DFT results

formula  system  theory  remark  result
Ru(0001), with a full layer of H in fcc hollows  C atom (in C4H9O; bonded to 3 H and C) of reacted butanal (turned into C4H9O (with H from the slab, on Ru)), coverage 0.99 per nm²  r2SCAN+rVV10  other products may be lower  r(C-H) 1.09 Å; d(C–C) 1.52 Å; height relative to the topmost heavy atom of the surface before adsorption 4.2 Å
a-InGaZnO₄ obtained at a quenching rate of 3 K ps⁻¹  O atom (bonded to 2 In, 1 Ga and 1 Zn at 1.98 to 2.26 Å), no defects, quench #4  HSE06 on r2SCAN geometries  such values missed their lab check; a learned potential made the glass  ¹⁷O quadrupolar coupling constant C_Q 2.90 MHz
α-cristobalite SiO₂(101) with 2.4 -OSi(CH3)3 nm⁻² and 2.4 OH nm⁻²  etch step (*O)Si(CH3)3 + HF(g) + NH3(g) → *OH + NH3(g) + SiF(CH3)3(g) (HF breaking the last Si-O back bond, with NH3 as the proton's relay), surface area of 1.63 nm² per cell  r2SCAN+rVV10  -  bond length of the newly formed O–H bond in the product state 0.96 Å
In in place of Hf at the 180° domain wall on (010) in polar orthorhombic (Pca21) Hf0.5Zr0.5O2  with the tetragonal pattern reversed and the polar layers in register, which is locally Pbca, cations ordered in planes that alternate along c, charge -1, defect at (0, 0, 0) of the non-polar parent's cell, one defect per 53 Å² of wall  LDA on r2SCAN+rVV10 geometries  not checked against measurements; uncorrected for its images' field, which can attract the wall  defect–domain-wall binding energy (positive = attractive) 0.027 eV; magnitude of the defect energy difference between the two domains 0.001 eV